crystal & system & method & remark & core-level Zr 3d5/2 binding-energy shift (relative to the substrate's own line) [eV] \\
\hline
(-111)-oriented monoclinic ZrO$_2$ after surface hydroxylation (4.5 × 10¹⁴ OH/cm² in bridging sites) & surface Zr atom (bonded to 6 O, and to N of the adsorbate; 1.6 Å below the adsorbate-free surface's top heavy atom) beside intact adsorbed NH3, adsorbed at a surface density of 0.75 × 10¹⁴ per cm² & HSE06 ΔSCF on r2SCAN+rVV10 geometries & its lab check passed, but had no case like this; a bond of the surface opens; less sure for a transition metal in a compound & -0.35 \\